Crystal & Case & Theory & Remark & Impurity segregation energy at the preferred site with respect to an interstitial position in bulk Rh (negative = exothermic) [eV] \\
\hline
O at the fcc Rh Σ5 (210)[001] symmetric tilt GB & one impurity atom per 0.81 nm² & RPBE & the same calculation in r2SCAN missed its lab check & -1.38 \\
B at the Rh(111)/TiN(001) coincidence interface & one solute per 1.00 nm² of interface, lattice-matched at 16:11 surface cells with a 4.3° twist, mismatch strain of 2.4% and -0.8% taken up by TiN & DFT (PBEsol) & not checked against measurements; an idealized interface, with no sites tried inside the TiN & -1.21 \\
B at the Rh(111)/TaN(0001) coincidence interface with Ta-terminated WC-type TaN & one solute per 1.00 nm² of interface, lattice-matched at 16:13 surface cells with a 13.9° twist, mismatch strain of 1.5% and 1.5% taken up by TaN & RPBE & not checked against measurements; an idealized interface, with no sites tried inside the TaN & -0.28 \\
C at the coherent interface of Rh(111) with Ru(0001) & one solute atom per 0.75 nm², matched at 1:1 surface cells, rotated by 0°, Ru strained by -0.6% and -0.6% & r2SCAN meta-GGA & not checked against measurements; an idealized interface, with no sites tried inside the Ru & -0.08 \\
H dopant at the coincidence-site-lattice interface between Rh(111) and two stacked graphene sheets & 1 solute per 0.81 nm², 13:16 surface-cell coincidence, twist 13.9°, graphene strain -1.6% and -1.6% & RPBE+D4 & not checked against measurements; an idealized interface, with no sites tried inside the graphene & -0.59 \\